Task: estimate the PBEsol result for Ag at the Σ3 (111)[1-10] symmetric tilt grain boundary (coherent twin) in fcc Rh (1.33 solute atoms per nm²) (remark: the same calculation in r2SCAN missed its lab check).
Answer: segregation energy at the most stable site, relative to the most stable site in bulk Rh (negative = bound) -0.09 eV

Task: estimate the DD-r2SCAN result for interstitial F in bixbyite In2O3 [Ia-3] (net spin 2 μB at charge +1 and 1 μB at charge 0) (remark: the same atoms are lower as another defect; such values missed their lab check).
Answer: Eem^vert (e⁻ capture, initial q = +1) 1.64 eV

Q: What does harmonic transition-state theory on rev-vdW-DF2 give for scission of surface-bound Hf(NH)Br into surface-bound HfBr and NH on the Hf/N termination of HfN(100) (remark: this method missed its lab check on barriers)?
A: The log10 k_fwd (s⁻¹) at 200 °C is -15.8, the log10 k_fwd (s⁻¹) at 300 °C is -10.7, the log10 k_fwd (s⁻¹) at 400 °C is -7.1 and the log10 of the reverse rate constant in s⁻¹ at 300 °C, per site at unit coverages is 10.1.

Q: What does LAK on r2SCAN geometries give for an H atom (of a hydroxyl; nearest O at 0.998 and 1.78 Å; its O has Ga at 1.88 Å (which has 4 O), Ga at 1.89 Å (4 O)) at an O vacancy holding two H (charge +2; as one H on metal and a hydroxyl; the missing O was bonded to 2 Ga and 2 Zn; nearest metals Ga at 1.9 Å, Zn at 1.9 Å, Ga at 2.4 Å, Zn at 2.5 Å and Zn at 3.3 Å) in amorphous Ga-Zn oxide (Ga:Zn = 2:1) (remark: such values missed their lab check, which had only other elements; a learned potential made the glass)?
A: The C_Q(²H) is 0.198 MHz and the quadrupolar asymmetry parameter ηQ is 0.11.

Q: What does DD-PBE0 on HSE06 geometries give for a defect pair of nitrogen at the oxygen position and nitrogen at the oxygen position in InGaZnO4 (indium gallium zinc oxide) [P2/m, monoclinic] (Ga and Zn ordered in rows, charge +2, spin 1, on the O site with 2 Ga and 2 Zn at a mean 1.99 Å and the O site with 3 In and 1 Zn at a mean 2.12 Å, about C1 symmetry, nucleus: Ga with 4 O at 1.87 to 2.13 Å and 1 N at 2.00 Å, 2.81 Å from the atom with the most spin) (remark: the ground state is unsure)?
A: The ⁶⁹Ga quadrupole coupling constant is -16.4 MHz and the Voronoi spin population of the atom is 0.058 electrons.

Task: estimate the RPBE//r2SCAN+rVV10 result for the removal of one surface atom as H2O(g) on structurally rearranged OH-functionalized amorphous Ta2O5 that has adsorbed 0.8 HCl molecules per square nanometer (in-plane supercell area: 1.27 nm2) (remark: not checked against measurements; an upper bound; one patch of a glass that a learned potential made; the starting surface has a lower form).
Answer: energy of removal at the most favourable site found, using surface ligands where any are needed 0.71 eV

Task: estimate the rev-vdW-DF2 on r2SCAN+rVV10 geometries result for one Hf atom on free-standing monolayer 1H-MoSe2 with a vacancy of one Mo and all its six Se neighbours (remark: not checked against measurements; the empty opening is metastable; leaving the opening costs more).
Answer: permeation barrier across the sheet, referenced to the lowest-energy site 0.45 eV

Task: estimate the r2SCAN+rVV10 result for Pd on Ge's site in cristobalite-like GeSe2 [I-42d] (remark: this charge state isn't settled).
Answer: closest palladium–selenium distance, charge state +1 2.40 Å, off-center displacement of Pd (charge state +1) 0.25 Å, closest palladium–selenium distance, charge state 0 2.40 Å and off-center displacement of Pd (charge state 0) 0.50 Å